Computed values

gas-phase oxidative addition of CH3CH2I to W(CO)5 to form W(C2H5)I(CO)5 / PBE0-D3(BJ)//ωB97X-D3(BJ) (remark: the same calculation in ωB97M-V missed its lab check on activation energies; backside and radical paths weren't searched) / activation enthalpy at 298 K (from separated reactants, singlet path): 38.8 kJ/mol
aqueous half-reaction [CrF4(H2O)2]⁻ + e⁻ ⇌ [CrF4(H2O)]²⁻ + H2O / PBE0-D3(BJ)/SMD//B3LYP-D4 with 12 explicit outer waters (remark: the method's mean absolute error on like measurements is 0.19 V) / standard reduction potential vs SHE: -0.93 V
the aqueous cleavage of the Si-N bond of Si(NH2)2F-NHSiH3 (a cluster model of silicon nitride) by H3PO4 with H3O⁺, 3 further explicit waters, etchant at 1 mol/L, its parts already together, associative path / ωB97M-V/C-PCM//B3LYP-D4 (remark: this method missed its lab check) / Gibbs energy of the reactant complex relative to the separated reactants (25 °C): -21.8 kJ/mol / Gibbs energy of the first intermediate relative to the separated reactants (adduct, 25 °C): -50.1 kJ/mol / Gibbs energy of the second transition state relative to the separated reactants (3 H transfers, 25 °C): -31.6 kJ/mol / Gibbs energy of the second intermediate relative to the separated reactants (adduct, 25 °C): -88.2 kJ/mol / Gibbs energy of the third transition state relative to the separated reactants (Si-O forms, 25 °C): -38.0 kJ/mol / Gibbs energy of the third intermediate relative to the separated reactants (adduct, 25 °C): -90.6 kJ/mol
wurtzite AlN with Zn on 16.7% of the cation sites and Hf on 16.7% of the cation sites, (0001) film at -2% biaxial strain, one quasi-random Al32Zn8Hf8N48 cell / r2SCAN+rVV10 / effective coordination number of N: 3.8 / mean bond length of N: 1.919 Å
amorphous InGaZnO4 with 6.9×10¹⁴ OH/cm², reaction O-H* + O-BCl2* → (O)2BCl* + HCl (later ligand exchange; following O-H* + BCl3 → O-BCl2* + HCl; the grafted B is bonded to one O and one OH of the surface), slab model with a 1.16 nm² lateral cell / r2SCAN+rVV10 (remark: not checked against measurements; one patch of a glass that a learned potential made; the initial surface has a lower form) / reaction energy (to the separated products): 0.58 eV / reaction energy (to the adsorbed products, before desorption): 0.04 eV
β-silicon nitride, Ge_Si–O_i, charge -1, spin 1/2, about C1 symmetry, nucleus: N with 2 Si at 1.71 to 1.78 Å and 1 Ge at 1.82 Å, 2.17 Å from the atom with the most spin / PBEsol on HSE06 geometries (remark: this charge is never the stable one) / isotropic ¹⁴N hyperfine coupling a: 6.16 MHz / axial ¹⁴N hyperfine coupling b (A∥ = a + 2b): 13.4 MHz / net spin on the atom (in its Voronoi cell): 0.240 electrons
an adlayer of Al(CH3) on Mo(111), 1.2 nm² cell / rev-vdW-DF2 (remark: not checked against measurements) / mean formation energy per adsorbate (10.0 per nm², against Al(s), CH4(g) and H2(g)): -0.72 eV / mean formation energy per adsorbate (10.8 per nm², against Al(s), CH4(g) and H2(g)): -0.59 eV
insertion channel of the gas-phase SiH2 + TiBr4 reaction leading to Ti(SiH2Br)Br3 / ωB97X-D3(BJ) / Ti-Br distance (reacting bond in the first reactant): 2.30 Å / Ti-Br Mayer bond order (reacting bond in the first reactant): 1.24 / Hirshfeld charge on the Ti in the first reactant: 0.30 e
an isolated pair of neutral B and Pt atoms, lowest electronic state found, classical scattering by the repulsive part of the potential, by centre-of-mass energy / scalar-relativistic LDA (remark: not checked against measurements) / momentum-transfer cross section (at 100 eV): 2.49 Å² / momentum-transfer cross section (at 300 eV): 1.52 Å² / momentum-transfer cross section (at 1000 eV): 0.739 Å² / momentum-transfer cross section (at 3000 eV): 0.338 Å²
CH3 on Si-terminated MnP-type RhSi(011), axes b < a < c / optB88-vdW//rev-vdW-DF2 (remark: the same calculation in rev-vdW-DF2 missed its lab check on binding energies) / harmonic free energy of adsorption at 10 Pa (200 °C): -1.41 eV / harmonic free energy of adsorption at 10 Pa (300 °C): -1.18 eV / harmonic free energy of adsorption at 10 Pa (400 °C): -0.95 eV
amorphous In-Ga-Zn oxide (In:Ga:Zn = 4:2:3), O vacancy (charge +1; the missing O was bonded to 3 In; nearest metals In at 2.1 Å, In at 2.1 Å, In at 2.5 Å, Zn at 2.9 Å and In at 3.3 Å) / HSE06 on r2SCAN geometries (remark: not checked against measurements; a learned potential made the glass; it may ionize in a larger cell; this form is never the stable one in HSE06) / standard deviation of the whole ESR pattern from In, Ga and H hyperfine splittings: 238.4 mT / standard deviation of the whole ESR pattern from In, Ga and H hyperfine splittings (without the nucleus that adds most): 113.8 mT / participation ratio of the spin (as a share of a cell of about 170 atoms): 0.063
an isolated pair of neutral Ru and Cd atoms, lowest electronic state found, spin-unrestricted / scalar-relativistic MP2 (remark: unlike r2SCAN's) / net number of unpaired spins (0.8 Å apart): 0.00 / net number of unpaired spins (1.2 Å apart): 2 / net number of unpaired spins (1.6 Å apart): 0.00 / net number of unpaired spins (2.2 Å apart): 2 / net number of unpaired spins (2.4 Å apart): 2
PtSi (Pnma), free-standing 0.18 nm thick (010) film, 1 atomic layer, 300 K, current along [001] / PBEsol on rescaled r2SCAN geometries (remark: not checked against measurements; as cut, the layer is separate chains rather than a bonded sheet; partly reconstructed from the ideal cut; very sensitive to the Fermi level) / ballistic conductance per width (Fermi level shifted by -0.2 eV): 1.79 G₀/nm / ballistic conductance per width (Fermi level shifted by -0.1 eV): 1.37 G₀/nm / ballistic conductance per width (Fermi level shifted by +0.1 eV): 0.544 G₀/nm / ballistic conductance per width (Fermi level shifted by +0.2 eV): 0.674 G₀/nm
appearance of Cl⁺ from gaseous CoCl2(OH) under electron impact (co-products: CoCl(OH) + 2 e⁻) / PBE0-D3(BJ)//ωB97X-D3(BJ) (remark: not checked against measurements) / thermochemical threshold energy at 0 K: 15.11 eV
coherent Zn film on TiN(111) whose next N plane is entirely O / r2SCAN+rVV10 / biaxial misfit strain (positive if stretched) (against its own hcp (0001)): 15.1 % / biaxial misfit strain (positive if stretched) (against fcc (111) at the same volume per atom): 9.8 %
clean (100) surface of TiN, SiH3(NSi2H6) adsorbed, 1.16 nm² of surface per supercell / optB88-vdW//r2SCAN+rVV10 (remark: not checked against measurements) / molecular adsorption energy (negative if bound): -1.60 eV
rutile magnesium fluoride (#136), Sc_Mg defect / DD-RSH-CAM (remark: this method missed its lab check on levels) / emission width at 300 K (hole capture at charge 0): 0.88 eV
the reaction CuCl* → Cu* + Cl* on Al-terminated θ-CuAl2(001) precovered with 21.9 Cu per nm², 1.46 nm² cell / harmonic transition-state theory on RPBE//rev-vdW-DF2 (remark: the surface itself rearranges; the layer rearranges into a lower form than its reference; the layer has a lower arrangement that the search missed; the layer is metastable; no saddle was found on the path; may be too fast, as any rise to the separated fragments isn't counted; a reactant or product has no intact minimum) / log10 of the backward rate constant in s⁻¹ (300 °C, per site at unit coverages): 10.5
the reaction CH3NH2* → CH3* + NH2* on Ru(10-11) / rev-vdW-DF2 (remark: this method missed its lab check) / activation barrier from the adsorbed reactant: 1.63 eV / energy of the transition state relative to the gas-phase reactant: 0.21 eV
Nb-for-Li substitution at a (11-20)-plane 180° domain wall in the R3c phase of LiTaO3, on the Y wall with the defect in charge state +4 at (0.25, 0.25, 0.25) of the paraelectric parent's rhombohedral cell, one defect every 81 Å² of wall / r2SCAN on r2SCAN+rVV10 geometries (remark: not checked against measurements) / barrier for the same area of wall without the defect: 0.116 eV
GaSb (gallium antimonide), Na_i defect, under the most favourable growth conditions for the dopant, Δμ_Na = -0.78 eV relative to the elemental phase / r2SCAN+rVV10 with HSE06 band edges + a hydrogenic model with r2SCAN's band mass (remark: an unsure finite-size correction; a lower state may be missing; not checked against measurements) / formation energy with Fermi level at valence band top (charge 0): 1.26 eV
reaction SiH3CH3* → CH3* + SiH3* on Si-terminated IrSi(011) (axes b < a < c) precovered with 3.2 (Cp) per nm², slab area 1.57 × 10⁻¹⁴ cm² per cell / harmonic transition-state theory on RPBE//rev-vdW-DF2 (remark: only an estimate, as no saddle converged) / log10 of the backward rate constant in s⁻¹ (300 °C, per site at unit coverages): -20.1 / log10 of the reaction probability per collision from the gas (300 °C, if the layer doesn't block it): -33.1
monoclinic hafnium oxide (#14), Ti_i defect, charge +3, spin 1/2, about C1 symmetry, nucleus: O with 1 Ti at 1.95 Å and 3 Hf at 2.13 to 2.23 Å, 1.95 Å from the atom with the most spin / PBEsol on HSE06 geometries / isotropic ¹⁷O hyperfine coupling a: -0.39 MHz / axial ¹⁷O hyperfine coupling b (A∥ = a + 2b): -6.91 MHz / quadrupole coupling eQVzz/h of ¹⁷O: -0.70 MHz / net spin on the atom (in its Voronoi cell): 0.050 electrons
cubic RhAl (rhodium aluminide) (#221), 1/2[1-11](110) slip, εzz = −3% (z ∥ plane normal), enthalpy at the corresponding fixed σzz / LDA on r2SCAN geometries (remark: not checked against measurements) / fault energy after the whole slip (relaxed only along the normal): 1686 mJ/m²
gas-phase dissociation RhCp(CO)(PF3) → RhCp(PF3) + CO / r2SCAN-D4//ωB97X-D3(BJ) (remark: not checked against measurements; a ground state's spin is unsure) / bond dissociation energy at 0 K: 2.73 eV
one Mo atom on free-standing monolayer 1H-WSe2 with two neighbouring Se vacancies in the upper face, where it lands from above / r2SCAN+rVV10 (remark: this method missed its lab check) / height above the sheet's mid-plane: 1.77 Å
monoclinic (P21/c) Hf0.5Zr0.5O2 with Sn on 6.25% of the cation sites, stress-free, one quasi-random Hf15Zr15Sn2O64 cell / DFT-PBEsol / mean static permittivity (at fixed strain): 19.2 / lowest principal static permittivity (at fixed strain): 15.8 / middle principal static permittivity (at fixed strain): 19.9 / highest principal static permittivity (at fixed strain): 21.9
Te-doped polar orthorhombic Hf0.5Zr0.5O2 (Pca2₁) with Te on 6.25% of cation sites, fully relaxed at zero stress, one Hf15Zr15Te2O64 special quasirandom structure, uniform switching path that exchanges the polar and spacer layers / HSE06 on r2SCAN+rVV10 geometries (remark: another path to the same state is lower) / theoretical band gap (at the transition state): 4.31 eV
amorphous In-W oxide (In:W = 5:1) / DD-PBE0 (remark: a learned potential made the glass; not checked against measurements) / electronic dielectric constant: 3.88
gaseous Al(iPr), name: isopropylaluminium / ωB97M-V//ωB97X-D3(BJ) / C 2p share of the orbital emptied by vertical ionization: 33 % / Al 3s share of the orbital emptied by vertical ionization: 27 % / Al 3p share of the orbital emptied by vertical ionization: 26 % / H 1s share of the orbital emptied by vertical ionization: 6 % / share of the orbital emptied by vertical ionization that lies outside the free atoms' occupied shells: 5 % / root-mean-square radius of the orbital emptied by vertical ionization: 2.0 Å
gas-phase dissociation Mo(tBu)Cl5⁻ (rearranged) → Mo(tBu)Cl4 + Cl⁻ / ωB97M-V//ωB97X-D3(BJ) (remark: not checked against measurements; far from the other functionals; spin-contaminated; lacks the spin-orbit correction) / dissociation energy at 0 K: 2.21 eV
atomic N adsorbed on bare α-quartz SiO2(0001), closed by siloxane bridges, 0.70/nm² coverage / r2SCAN+rVV10 (remark: at best metastable, as a reacted form is lower in r2SCAN+rVV10) / net Bader charge on the adsorbate: 0.00 e / vacuum level shift on adsorption: 0.01 eV / magnitude of the adsorbate's Hirshfeld spin moment: 2.95 μB